DFT results

Crystal; Symmetry; System; Theory; Remark; Highest optical phonon frequency at Γ [cm-1]
MoPt2Zn; P4/mmm; -; r2SCAN meta-GGA; without LO-TO splitting; 229
SnGeS4; I-4; +3% biaxial strain in the (100) plane; r2SCAN meta-GGA; without LO-TO splitting; 386
Sc3TaO; Pm-3m; -; DFT (PBEsol); without LO-TO splitting; 419
FeGa; Pm-3m; -; r2SCAN meta-GGA; without LO-TO splitting; 241